Task: estimate the r²SCAN+SOC result for AgHgPSe₄ in Pc, #7 (remark: doubtful: it includes the strain energy of another functional's geometry).
Answer: formation energy -0.20 eV/atom

Task: estimate the MACE-MPA-0 (machine-learned potential) result for Co₅As in Cmmm, #65.
Answer: formation energy -0.01 eV/atom

Task: estimate the r²SCAN result for ScIn₂Ga₂N₅ in R3m, #160.
Answer: formation energy -0.59 eV/atom

Q: What does LDA give for GaHBr in Immm, #71 (remark: doubtful: it includes the strain energy of another functional's geometry)?
A: The formation energy is -0.42 eV/atom.

Q: What does PBEsol+D3(BJ) give for La₂S₂Te in Immm, #71 (remark: doubtful: it includes the strain energy of another functional's geometry)?
A: The formation energy is -1.91 eV/atom.

Q: What does MACE-MPA-0 (machine-learned potential) give for MgCd₂AsClI₂ in Pm, #6?
A: The formation energy is -0.81 eV/atom.

Q: What does PET-OMat-S (machine-learned potential) give for RbKZn₂Sb₂ in P3̄m1, #164?
A: The formation energy is -0.38 eV/atom.

Q: What does HSE06 give for Y₄Al₂O in I4/mmm, #139?
A: The formation energy is -1.12 eV/atom.

Task: estimate the PET-MAD-S 1.6 (machine-learned potential) result for K₄Be₄AsP₃ in Imm2, #44.
Answer: formation energy -0.56 eV/atom

Q: What does AM05 give for Ta₃Nb₅AlGaGe₂ in P1, #1?
A: The formation energy is -0.34 eV/atom.

Q: What does PBEsol give for MnMg₃Se₄ in P4̄2m, #111?
A: The formation energy is -0.97 eV/atom.

Q: What does HSE06 give for ScCdPt4 in F-43m?
A: The formation energy is -0.80 eV/atom.

Q: What does r²SCAN give for Cs₂NbF₄ in I4/mmm, #139?
A: The formation energy is -2.50 eV/atom.

Q: What does optB88-vdW give for La₂B₃C in Imm2, #44 (remark: doubtful: it includes the strain energy of another functional's geometry)?
A: The formation energy is -0.22 eV/atom.

Task: estimate the HSE06 result for ScPdAs in Pnma, #62 (remark: doubtful: it includes the strain energy of another functional's geometry).
Answer: formation energy -1.36 eV/atom

Q: What does PBEsol give for K₂Mg₃SnP₄ in C222, #21?
A: The formation energy is -0.50 eV/atom.

Q: What does MACE-MPA-0 (machine-learned potential) give for VWCN in Pm, #6?
A: The formation energy is -0.39 eV/atom.

Task: estimate the PBEsol result for Y₂PtAl in Amm2, #38.
Answer: formation energy -0.81 eV/atom

Q: What does optB88-vdW give for InGaAlBAs₃N in P1, #1 (remark: doubtful: it includes the strain energy of another functional's geometry)?
A: The formation energy is -0.23 eV/atom.

Q: What does SevenNet-0 (machine-learned potential) give for Sr₂SnO₄ (strontium orthostannate) in Cmce, #64?
A: The formation energy is -2.43 eV/atom.

Task: estimate the PET-OMAD-S (machine-learned potential) result for Au₃In in P4/mmm, #123.
Answer: formation energy -0.10 eV/atom

Task: estimate the optPBE-vdW result for SrAu₂ in Fd3̄m, #227.
Answer: formation energy -0.64 eV/atom

Q: What does MACE-MPA-0 (machine-learned potential) give for Mg₂TiAl in P4/mmm, #123?
A: The formation energy is -0.06 eV/atom.

Task: estimate the LDA result for Ti2MoPd in Fm-3m.
Answer: formation energy -0.44 eV/atom

Task: estimate the PET-OMat-S (machine-learned potential) result for Ge₂BiAsSe₅ in Cm, #8.
Answer: formation energy -0.19 eV/atom

Task: estimate the rVV10 result for ZrTi₃Te₈ in R3̄m, #166.
Answer: formation energy -0.67 eV/atom

Q: What does SCAN give for HfZrIr₄Ga₂ in Cmmm, #65 (remark: doubtful: it includes the strain energy of another functional's geometry)?
A: The formation energy is -0.88 eV/atom.

Task: estimate the LDA result for MgRhCu₂ in P4/mmm, #123.
Answer: formation energy -0.17 eV/atom

Task: estimate the LDA result for Co₆In₂CN in Fm3̄m, #225 (remark: doubtful).
Answer: formation energy -0.20 eV/atom

Task: estimate the mBEEF result for TiTa₂Nb₂ in C2/m, #12.
Answer: formation energy 0.02 eV/atom

Q: What does HSE06 give for MgZr₂Au in P4mm, #99 (remark: doubtful: it includes the strain energy of another functional's geometry)?
A: The formation energy is -0.34 eV/atom.

Task: estimate the BEEF-vdW result for SrMgAgZn in R3m, #160.
Answer: formation energy -0.22 eV/atom